Computed values

compound	space group	method	εs
cubic Ca3O12Te2Zn3	Ia-3d	r2SCAN	10.1
trigonal F5Na3	P-3m1	r2SCAN	5.6
Pb5Bi2O4F8	I4/mmm	r2SCAN+rVV10	37.5
rhombohedral CeN4Zr2	R-3m	r2SCAN	36.1